tetragonal Sn2GaSb (space group I-42d), In at the Ga position (InGa), substitution level 1/8 | r²SCAN | density of states within about 0.4 eV of the Fermi level: 0.069 states/eV per atom
tetragonal Al4Cu3PdLa2 (space group P-4m2) | LDA | density of states within about 0.4 eV of the Fermi level: 0.678 states/eV per atom
trigonal AlIrTh (space group P31m), Ni at the Ir position (NiIr) (next to 3 Al and 6 Th), substitution level 1/9 | r²SCAN | density of states within about 0.4 eV of the Fermi level: 0.585 states/eV per atom
monoclinic Yb3LaS6 (space group P21/m) | PBEsol | density of states within about 0.4 eV of the Fermi level: 3.483 states/eV per atom
Sc4ZrNi2Bi (space group Fmmm), Sn substituting for Bi, 1 in 4 | PBEsol | density of states within about 0.4 eV of the Fermi level: 1.117 states/eV per atom
Y2Cu4GaAl3 (space group C222) | PBEsol | density of states within about 0.4 eV of the Fermi level: 0.487 states/eV per atom
Cu3Au-type InPt3, Sb at the In position (SbIn), substitution level 1/8 | PBEsol | density of states within about 0.4 eV of the Fermi level: 0.623 states/eV per atom
B2 cobalt monoaluminide (space group Pm-3m), Pb at the Al position (PbAl), substitution level 1/16 | LDA | density of states within about 0.4 eV of the Fermi level: 0.588 states/eV per atom
tetragonal NiPtFe2 (space group I4/mmm), Ru at the Fe position (RuFe), substitution level 1/16 | N12 | density of states within about 0.4 eV of the Fermi level: 0.882 states/eV per atom | spin polarisation near the Fermi level: -24.12 % | largest spin moment on one atom: 2.731 μB
monoclinic Rh9Y2Ca (space group C2/m) | PBEsol | density of states within about 0.4 eV of the Fermi level: 1.039 states/eV per atom
tetragonal AlAu3Mn2 (space group P4mm), neutral Au monovacancy (VAu) (next to 5 Au and 5 Mn), supercell of 24 atoms | HSE06 | density of states within about 0.4 eV of the Fermi level: 0.247 states/eV per atom | spin polarisation near the Fermi level: 6.00 % | net spin moment of the cell: 35.53 μB | largest spin moment on one atom: 4.475 μB
tetragonal NiNb2 (space group P4/nmm) | r2SCAN+rVV10 | density of states within about 0.4 eV of the Fermi level: 0.867 states/eV per atom